First-principles data

ωB97X-D3(BJ) predicts that gaseous Mn(CF3)(CO)5⁺ (doublet, cation of: pentacarbonyl(trifluoromethyl)manganese) has a Hirshfeld charge on the Mn atom of 0.06 e, a Hirshfeld charge on the trifluoromethyl ligand of -0.11 e, a least positive Hirshfeld charge on one carbonyl ligand of 0.20 e, a most positive Hirshfeld charge on one carbonyl ligand of 0.23 e, a Hirshfeld spin population on the Mn atom of 0.97 and a Hirshfeld spin population on the trifluoromethyl ligand of -0.02.